Simulation summary

Calculations on α-Hf2O9P2 (wavelength: 248, thickness: 2000, diameter: 80, bias: 5, gap: HSE06, bands: semilocal, hole mobility: 1) with a photodiode's simulation (drift-diffusion from r²SCAN and HSE06, with an input set by hand) (remark: with an input set by hand; for evenly absorbed light, since the calculation absorbs none) yield a PD bandwidth of 0.18 GHz and a saturation photocurrent density of 57.0 A/cm². Calculations on CaC2-type BaO2 with a photodiode's simulation (drift-diffusion, with HSE06's gap and AMSET on r²SCAN's bands) yield a PD bandwidth of 1.26 GHz, a bandwidth × quantum efficiency of 1.26 GHz, a saturation photocurrent density of 149.5 A/cm² and a QE at 193 nm of 100 %. With a photodiode's simulation (drift-diffusion, with HSE06's gap and AMSET on r²SCAN's bands), we obtain for monoclinic PbSeO4 a PD bandwidth of 1.98 GHz, a bandwidth × quantum efficiency of 1.98 GHz, a saturation photocurrent density of 505.0 A/cm² and a QE at 193 nm of 100 %. Calculations on monoclinic WMgO4 with a photodiode's simulation (drift-diffusion, with HSE06's gap and AMSET on r²SCAN's bands) yield a PD bandwidth of 0.62 GHz, a bandwidth × quantum efficiency of 0.62 GHz, a saturation photocurrent density of 69.4 A/cm² and a QE at 193 nm of 100 %. With a photodiode's simulation (drift-diffusion, with HSE06's gap and AMSET on r²SCAN's bands), we obtain for YLa3O6 [R-3] a PD bandwidth of 4.12 GHz, a bandwidth × quantum efficiency of 4.12 GHz, a saturation photocurrent density of 526.3 A/cm² and a QE at 193 nm of 100 %. Calculations on Ba3SiO [Pnma] with a photodiode's simulation (drift-diffusion, with HSE06's gap and AMSET on r²SCAN's bands) yield a PD bandwidth of 1.75 GHz, a bandwidth × quantum efficiency of 1.75 GHz, a saturation photocurrent density of 181.1 A/cm² and a QE at 193 nm of 100 %. Calculations on hexagonal InYO3 [P63cm] with a photodiode's simulation (drift-diffusion, with HSE06's gap and AMSET on r²SCAN's bands) yield a PD bandwidth of 6.16 GHz, a bandwidth × quantum efficiency of 6.16 GHz, a saturation photocurrent density of 518.8 A/cm² and a QE at 193 nm of 100 %. Calculations on Cs2Na2B10O17 [C2/c] with a photodiode's simulation (drift-diffusion, with HSE06's gap and AMSET on r²SCAN's bands) (remark: for evenly absorbed light, since the calculation absorbs none) yield a PD bandwidth of 0.08 GHz and a saturation photocurrent density of 14.7 A/cm². With a photodiode's simulation (drift-diffusion, with HSE06's gap and AMSET on r²SCAN's bands), we obtain for Ba4Ge2Te5Se3 [P1] a PD bandwidth of 0.83 GHz, a bandwidth × quantum efficiency of 0.83 GHz, a saturation photocurrent density of 46.9 A/cm² and a QE at 355 nm of 100 %. With a photodiode's simulation (drift-diffusion, with HSE06's gap and AMSET on r²SCAN's bands), we obtain for KSbP2S6 [P21] a PD bandwidth of 0.37 GHz, a bandwidth × quantum efficiency of 0.37 GHz, a saturation photocurrent density of 31.2 A/cm² and a QE at 355 nm of 100 %. Calculations on BiS2 [C2/m] with a photodiode's simulation (drift-diffusion, with HSE06's gap and carriers and r²SCAN+rVV10's spectrum) yield a PD bandwidth of 4.64 GHz, a bandwidth × quantum efficiency of 4.63 GHz, a saturation photocurrent density of 1419.8 A/cm² and a QE at 850 nm of 100 %. With a photodiode's simulation (drift-diffusion, with HSE06's gap and carriers and r²SCAN+rVV10's spectrum), we obtain for bismuthinite (Bi2S3) [Pnma] (remark: for evenly absorbed light, since the calculation absorbs none) a PD bandwidth of 0.92 GHz and a saturation photocurrent density of 899.7 A/cm². With a photodiode's simulation (drift-diffusion, with HSE06's gap and AMSET on r²SCAN's bands), we obtain for orthorhombic Ba2SiO4 [Pnma] (remark: for evenly absorbed light, since the calculation absorbs none) a PD bandwidth of 0.14 GHz and a saturation photocurrent density of 73.9 A/cm². Calculations on GeS2 [R-3m] with a photodiode's simulation (drift-diffusion, with HSE06's gap and AMSET on r²SCAN's bands) yield a PD bandwidth of 4.13 GHz, a bandwidth × quantum efficiency of 4.13 GHz, a saturation photocurrent density of 321.1 A/cm² and a QE at 355 nm of 100 %. Calculations on Zn2Ge3O8 [C2/m] with a photodiode's simulation (drift-diffusion, with HSE06's gap and AMSET on r²SCAN's bands) (remark: for evenly absorbed light, since the calculation absorbs none) yield a PD bandwidth of 0.51 GHz and a saturation photocurrent density of 125.2 A/cm². Calculations on HgAg2GeSeS3 [Pc] (wavelength: 940, thickness: 600, diameter: 5, bias: 1.2, gap: HSE06, bands: hse06) with a photodiode's simulation (drift-diffusion, with HSE06's gap and carriers and r²SCAN+rVV10's spectrum) (remark: for evenly absorbed light, since the calculation absorbs none) yield a PD bandwidth of 6.17 GHz and a saturation photocurrent density of 1950.6 A/cm². With a photodiode's simulation (drift-diffusion, with HSE06's gap and AMSET on r²SCAN's bands), we obtain for zircon-type HfSiO4 (remark: for evenly absorbed light, since the calculation absorbs none) a PD bandwidth of 1.11 GHz and a saturation photocurrent density of 407.9 A/cm². With a photodiode's simulation (drift-diffusion, with HSE06's gap and AMSET on r²SCAN's bands), we obtain for Mg2CdSe3 [Cc] (remark: for evenly absorbed light, since the calculation absorbs none) a PD bandwidth of 9.86 GHz and a saturation photocurrent density of 2475.7 A/cm². Calculations on DySiO [R-3m] with a photodiode's simulation (drift-diffusion, with HSE06's gap and AMSET on r²SCAN's bands) yield a PD bandwidth of 2.56 GHz, a bandwidth × quantum efficiency of 2.56 GHz, a saturation photocurrent density of 201.2 A/cm² and a QE at 193 nm of 100 %. Calculations on irarsite (IrAsS) [P213] (wavelength: 405, thickness: 2000, diameter: 20, bias: 3, gap: HSE06, bands: semilocal) with a photodiode's simulation (drift-diffusion, with HSE06's gap and AMSET on r²SCAN's bands) yield a PD bandwidth of 7.29 GHz, a QE at 405 nm of 100 %, a bandwidth × quantum efficiency of 7.29 GHz and a saturation photocurrent density of 696.0 A/cm². Calculations on LaSeI [R-3m] with a photodiode's simulation (drift-diffusion, with HSE06's gap and AMSET on r²SCAN's bands) yield a PD bandwidth of 0.21 GHz, a bandwidth × quantum efficiency of 0.21 GHz, a saturation photocurrent density of 11.3 A/cm² and a QE at 193 nm of 100 %. With a photodiode's simulation (drift-diffusion, with HSE06's gap and AMSET on r²SCAN's bands), we obtain for Mo2ScKO8 [P-3m1] a PD bandwidth of 0.74 GHz, a bandwidth × quantum efficiency of 0.74 GHz, a saturation photocurrent density of 53.0 A/cm² and a QE at 193 nm of 100 %. Calculations on YPb2SbO6 [C2/c] with a photodiode's simulation (drift-diffusion, with HSE06's gap and carriers and r²SCAN+rVV10's spectrum) (remark: for evenly absorbed light, since the calculation absorbs none) yield a PD bandwidth of 6.70 GHz and a saturation photocurrent density of 14149.9 A/cm². With a photodiode's simulation (drift-diffusion, with HSE06's gap and AMSET on r²SCAN's bands), we obtain for gamma-Y2Si2O7 [P21/c] (remark: for evenly absorbed light, since the calculation absorbs none) a PD bandwidth of 0.47 GHz and a saturation photocurrent density of 119.8 A/cm². Calculations on pyrite-type SnO2 (wavelength: 248, thickness: 2000, diameter: 50, bias: 3, gap: HSE06, bands: semilocal, shift: 1.9) with a photodiode's simulation (drift-diffusion from r²SCAN+rVV10 and HSE06, with an input set by hand) (remark: with an input set by hand) yield a PD bandwidth of 7.99 GHz, a QE at 248 nm of 100 %, a bandwidth × quantum efficiency of 7.99 GHz and a saturation photocurrent density of 1186.8 A/cm². With a photodiode's simulation (drift-diffusion, with HSE06's gap and carriers and r²SCAN+rVV10's spectrum), we obtain for Sn2ZrSe4 [Pbam] a PD bandwidth of 6.57 GHz, a bandwidth × quantum efficiency of 5.55 GHz and a saturation photocurrent density of 3927.6 A/cm². With a photodiode's simulation (drift-diffusion, with HSE06's gap and AMSET on r²SCAN's bands), we obtain for orthorhombic CeSrO3 a PD bandwidth of 0.41 GHz, a bandwidth × quantum efficiency of 0.41 GHz, a saturation photocurrent density of 84.5 A/cm² and a QE at 248 nm of 100 %. Calculations on GeSiO4 [P3121] (wavelength: 193, thickness: 2000, diameter: 80, bias: 5, gap: HSE06, bands: semilocal, hole mobility: 0.7, shift: -0.81) with a photodiode's simulation (drift-diffusion from r²SCAN and HSE06, with an input set by hand) (remark: with an input set by hand) yield a PD bandwidth of 0.13 GHz, a QE at 193 nm of 63 %, a bandwidth × quantum efficiency of 0.08 GHz and a saturation photocurrent density of 26.4 A/cm². Calculations on chalcopyrite ZnSiP2 [I-42d] with a photodiode's simulation (drift-diffusion, with HSE06's gap and AMSET on r²SCAN's bands) yield a PD bandwidth of 20.93 GHz, a bandwidth × quantum efficiency of 20.93 GHz, a saturation photocurrent density of 2066.7 A/cm² and a QE at 213 nm of 100 %. With a photodiode's simulation (drift-diffusion, with HSE06's gap and AMSET on r²SCAN's bands), we obtain for NbSe2Cl2 [P-1] a PD bandwidth of 0.63 GHz, a bandwidth × quantum efficiency of 0.63 GHz, a saturation photocurrent density of 19.7 A/cm² and a QE at 355 nm of 100 %. With a photodiode's simulation (drift-diffusion, with HSE06's gap and AMSET on r²SCAN's bands), we obtain for ZnCN2 [R-3m] a PD bandwidth of 1.19 GHz, a bandwidth × quantum efficiency of 1.19 GHz, a saturation photocurrent density of 108.54 A/cm² and a QE at 193 nm of 100 %. Calculations on HfCa2O4 [Pbca] with a photodiode's simulation (drift-diffusion, with HSE06's gap and AMSET on r²SCAN's bands) yield a PD bandwidth of 2.06 GHz, a bandwidth × quantum efficiency of 2.06 GHz, a saturation photocurrent density of 421.2 A/cm² and a QE at 193 nm of 100 %.